Computed values

ordered MoS$_{1.5}$Se$_{0.5}$ (No. 156) (+3.6% [11$\bar{2}$0] uniaxial strain) was studied in PBE+D3(BJ), where its mean transverse strain equals -0.691 %.

FeCoNi (No. 156) (+2% [0001] uniaxial strain) was studied in PBEsol, where its mean transverse strain equals -0.424 %.

ordered Hf$_{0.5}$Ti$_{0.5}$O$_{2}$ (No. 119) (-1% [001] uniaxial strain) was studied in PBEsol, where its mean transverse strain equals 0.302 %.

Sn2CGe (R3m) (-1% uniaxial strain along [1-100]) was studied in PBEsol, where its mean transverse strain equals 0.277 %.

Within PBE, ZrTiN2 (P4/mmm) (+1.5% uniaxial strain along [001]) is found to have a mean transverse strain of -0.271 %.

Al2PAs (P3m1) (+1% uniaxial strain along [0001]) was studied in LDA, where its mean transverse strain equals -0.211 %.

β-germanium(IV) nitride (No. 176) (-1.6% [0001] uniaxial strain) was studied in PBE, where its mean transverse strain equals 0.318 %.

Within LDA, Ba2LaFe3O9 (P-3m1) (+1% uniaxial strain along [11-20]) is found to have a mean transverse strain of -0.247 %.

ordered Zr$_{0.4}$Ti$_{0.6}$N (No. 166) (+2% [1$\bar{1}$00] uniaxial strain) was studied in PBE, where its mean transverse strain equals -0.495 %.

Within PBEsol, YNbN2S (P-6m2) (+0.5% uniaxial strain along [0001]) is found to have a mean transverse strain of -0.126 %.

ordered K$_{0.5}$Li$_{0.5}$TaO$_{3}$ (No. 146) (+2% [0001] uniaxial strain) was studied in PBEsol, where its mean transverse strain equals -0.348 %.

PtZnSeTe (No. 123) (-1.2% [110] uniaxial strain) was studied in r2SCAN, where its mean transverse strain equals 0.255 %.

ordered Mg$_{1.5}$Zn$_{0.5}$SnO$_{4}$ (No. 166) (+1.6% [0001] uniaxial strain) was studied in PBEsol, where its mean transverse strain equals -0.398 %.

ordered ZnS$_{0.5}$Se$_{0.25}$Te$_{0.25}$ (No. 156) (+1.5% [0001] uniaxial strain) was studied in PBEsol, where its mean transverse strain equals -0.367 %.

Within PBE, stannite copper iron tin sulfide (+3% [110] uniaxial strain) is found to have a mean transverse strain of -0.961 %.

β-trisilicon tetranitride (-0.5% [0001] uniaxial strain) was studied in PBEsol, where its mean transverse strain equals 0.096 %.

high quartz (silicon dioxide) (+2.4% [1$\bar{1}$00] uniaxial strain) was studied in PBE, where its mean transverse strain equals -0.780 %.

ScIn$_{2}$GaO$_{6}$ (No. 146) (-1.6% [11$\bar{2}$0] uniaxial strain) was studied in LDA, where its mean transverse strain equals 0.595 %.

Within PBEsol, MnSe (manganese(II) selenide) (No. 194) (+0.5% [0001] uniaxial strain) is found to have a mean transverse strain of -0.150 %.

Within PBE, CoAg (No. 187) (-2% [11$\bar{2}$0] uniaxial strain) is found to have a mean transverse strain of 0.639 %.

Within r2SCAN, Cd6SeSTe4 (P3) (-1.2% [1-100] uniaxial strain) is found to have a mean transverse strain of 0.403 %.

Within PBEsol, InGa$_{2}$Al$_{3}$N$_{6}$ (No. 156) (-1% [0001] uniaxial strain) is found to have a mean transverse strain of 0.233 %.

Within PBE, tetrataenite (NiFe) (+1.5% [001] uniaxial strain) is found to have a mean transverse strain of -0.448 %.

Within PBEsol, RuFe$_{2}$Ni (No. 123) (+2% [001] uniaxial strain) is found to have a mean transverse strain of -0.678 %.

Mo$_{2}$NbN$_{3}$ (No. 174) (-0.75% [0001] uniaxial strain) was studied in r2SCAN, where its mean transverse strain equals 0.214 %.

ordered Mg$_{0.25}$Zn$_{0.75}$S$_{0.5}$Se$_{0.5}$ (No. 156) (+1% [1$\bar{1}$00] uniaxial strain) was studied in PBEsol, where its mean transverse strain equals -0.303 %.

Ba$_{3}$HfSn$_{2}$O$_{9}$ (No. 123) (-0.5% [110] uniaxial strain) was studied in PBEsol, where its mean transverse strain equals 0.123 %.

Ti$_{2}$CN (No. 164) (+1.5% [0001] uniaxial strain) was studied in PBE, where its mean transverse strain equals -0.250 %.

Within PBE, ordered In$_{0.75}$Al$_{0.25}$P$_{0.5}$As$_{0.5}$ (No. 160) (+0.75% [1$\bar{1}$00] uniaxial strain) is found to have a mean transverse strain of -0.192 %.

AgCu$_{3}$O$_{2}$ (No. 64) (-2% [100] uniaxial strain) was studied in PBEsol, where its mean transverse strain equals 0.830 %.

BaCl2 (P-62m) (-1% uniaxial strain along [0001]) was studied in PBEsol, where its mean transverse strain equals 0.290 %.

Within PBEsol, In3GaTe4 (I422) (-1.6% uniaxial strain along [001]) is found to have a mean transverse strain of 0.477 %.